When the reaction HCHO* → CH2* + O* on Ru(0001) precovered with 1.9 chd per nm² (1.59 nm² cell, chd: 1,3-cyclohexadiene) is calculated with optB88-vdW//rev-vdW-DF2 (remark: the same calculation in rev-vdW-DF2 missed its lab check on clean surfaces' barriers; any barrier to entering the layer is left out), the transition-state energy relative to the gas-phase reactant is -0.52 eV.
When the elementary step IrF6* → IrF5* + F* over Al/Ir-terminated IrAl(110) with 3.9 Al adatoms per nm² (slab cell with a surface area of 1.02 nm²) is calculated with RPBE//rev-vdW-DF2 (remark: only an estimate, as no saddle converged; the top lies below the separated reactants or products), the transition-state energy relative to the gas-phase reactant is -6.86 eV.
When the reaction SiH3CH3* → SiH2CH3* + H* on Si-terminated MnP-type RhSi(011) (axes b < a < c) precovered with 8.8 CH3 per nm² (1.58 nm² cell) is calculated with r2SCAN+rVV10//rev-vdW-DF2 (remark: the same calculation in rev-vdW-DF2 missed its lab check on clean surfaces' barriers; the layer has a lower arrangement that the search missed; the barrier may be too high, as the path starts above the reactants' lowest state; counts from the reactant's rearranged layer; the top may be too high, as its layer is in a higher form than the reactant's; the search may have missed a lower arrangement of the layer), the transition-state energy relative to the gas-phase reactant is 0.97 eV.
We ran r2SCAN+rVV10//rev-vdW-DF2 on AlH(CH3)2* → AlH(CH3)* + CH3* on the (110) face of NiAl, Al/Ni-terminated, with 3.7 Cp nm⁻² preadsorbed (slab cell with a surface area of 1.64 nm²) (remark: the same calculation in rev-vdW-DF2 missed its lab check on clean surfaces' barriers; the barrier may be far too high, as the path may not begin at the reactant's lowest pose; any barrier to entering the layer is left out) and found that its transition-state energy relative to the gas-phase reactant is -1.12 eV.
We ran r2SCAN+rVV10//rev-vdW-DF2 on BH3* → BH2* + H* on Rh(111) precovered with 11.9 F/nm² (slab cell with a surface area of 1.01 nm²) (remark: the same calculation in rev-vdW-DF2 missed its lab check on clean surfaces' barriers; any barrier to entering the layer is left out; the slab's lower magnetic state isn't used) and found that its transition-state energy relative to the gas-phase reactant is -1.02 eV.
We ran RPBE//rev-vdW-DF2 on the reaction Co(tmeda)Cl2* → CoCl2* + tmeda* on Co/Si-terminated CoSi(100) precovered with 14.1 Si per nm² (1.56 nm² cell, tmeda: tetramethylethylenediamine) (remark: the surface itself rearranges; a lower path, on which other bonds change too, may exist; only an estimate, as no saddle converged; further bonds break past the saddle) and found that its transition-state energy relative to the gas-phase reactant is 0.28 eV.
When the dissociation step CO(a) → C(a) + O(a) on Mo(110) with a pre-existing adlayer of 6.2 I atoms per nm² (slab cell with a surface area of 1.12 nm²) is calculated with optB88-vdW//rev-vdW-DF2 (remark: the same calculation in rev-vdW-DF2 missed its lab check on clean surfaces' barriers; the barrier may be too high, as the path starts above the reactants' lowest state; any barrier to entering the layer is left out), the transition-state energy relative to the gas-phase reactant is -0.40 eV.
We ran RPBE//rev-vdW-DF2 on the reaction SiH3N(CH3)2* → N(CH3)2* + SiH3* on Si-terminated IrSi(011) (axes b < a < c) precovered with 7.6 Cl per nm² (slab cell with a surface area of 1.57 nm²) (remark: the layer rearranges into a higher form than its reference, and a lower one may exist) and found that its transition-state energy relative to the gas-phase reactant is 3.78 eV.
We ran rev-vdW-DF2 on the RuH2(PF3)4* → RuH(PF3)4* + H* elementary reaction on Al-terminated RuAl ((100) facet) with an H precoverage of 13.6 per nm² (slab cell with a surface area of 1.61 nm²) (remark: this method missed its lab check on clean surfaces' barriers; any barrier to entering the layer is left out; only an estimate, as no saddle converged) and found that its transition-state energy relative to the gas-phase reactant is -1.37 eV.
When Co(CO)4* dissociation to Co(CO)3* and CO* on the Si-terminated CoSi2(111) surface at a precoverage of 5.4 I nm⁻² (slab cell with a surface area of 1.12 nm²) is calculated with RPBE//rev-vdW-DF2 (remark: the barrier may be too high, as the path starts above the reactants' lowest state), the transition-state energy relative to the gas-phase reactant is 1.51 eV.
We ran r2SCAN+rVV10//rev-vdW-DF2 on H loss from AlH(CH3)2* to give Al(CH3)2* and H* on the Al-terminated (110) facet of Al3Ta already carrying 8.6 Cl adatoms per nm² (slab cell with a surface area of 1.4 nm²) (remark: the same calculation in rev-vdW-DF2 missed its lab check on clean surfaces' barriers; the layer has a lower arrangement that the search missed; the surface itself rearranges; counts from the reactant's rearranged layer; may include a further rebuilding of the surface; the barrier may be too low, as DFT didn't follow the whole path) and found that its transition-state energy relative to the gas-phase reactant is -1.32 eV.
When the reaction Si3H8* → SiH3SiHSiH3* + H* on Si-terminated NbSi2(10-12) precovered with 5.2 I per nm² (1.53 nm² cell) is calculated with r2SCAN+rVV10//rev-vdW-DF2 (remark: the same calculation in rev-vdW-DF2 missed its lab check on clean surfaces' barriers; the layer rearranges into a higher form than its reference, and a lower one may exist; any barrier to entering the layer is left out), the transition-state energy relative to the gas-phase reactant is -0.16 eV.
We ran r2SCAN+rVV10//rev-vdW-DF2 on the reaction Sc(Me-amd)Cp2* → ScCp2* + Me-amd* on Sc/Si-terminated ScSi(010) (axes c < a < b) (Me-amd: N,N'-dimethylacetamidinate) (remark: the same calculation in rev-vdW-DF2 missed its lab check) and found that its transition-state energy relative to the gas-phase reactant is -1.84 eV.
When the reaction MoO2Br2* → MoO2Br* + Br* on Si-terminated Mo3Si(110) precovered with 14.8 H per nm² (1.35 nm² cell) is calculated with rev-vdW-DF2 (remark: this method missed its lab check on clean surfaces' barriers; the barrier may be too high, as the path starts above the reactants' lowest state; the layer rearranges into a higher form than its reference, and a lower one may exist), the transition-state energy relative to the gas-phase reactant is -1.61 eV and the change in transition-state energy from the clean surface, with both energies relative to the gas is 1.27 eV.
When Ti(C6H6)2(ads) → Ti(C6H6)(ads) + C6H6(ads) on Si-terminated TiSi2(111) (C54 phase) precovered with 13.2×10¹⁴ H atoms/cm² (slab cell with a surface area of 1.82 nm²) is calculated with r2SCAN+rVV10//rev-vdW-DF2 (remark: the same calculation in rev-vdW-DF2 missed its lab check on clean surfaces' barriers; the layer has a lower arrangement that the search missed; the surface itself rearranges; counts from the reactant's rearranged layer; the search may have missed a lower arrangement of the layer; may include a further rebuilding of the surface; any barrier to entering the layer is left out; DFT didn't follow the whole path; the saddle is mainly another motion than the bond's breaking), the transition-state energy relative to the gas-phase reactant is -0.13 eV.
We ran rev-vdW-DF2 on the reaction Ti(CH3)Cl3* → Ti(CH3)Cl2* + Cl* on Al-terminated γ-TiAl(110) precovered with 8.8 Cl per nm² (slab cell with a surface area of 1.37 nm²) (remark: this method missed its lab check on clean surfaces' barriers; the surface itself rearranges; counts from the reactant's rearranged layer; the top may be too high, as its layer is in a higher form than the reactant's; the search may have missed a lower arrangement of the layer; may include a further rebuilding of the surface; the layer is metastable; only an estimate, as no saddle converged) and found that its transition-state energy relative to the gas-phase reactant is 2.22 eV.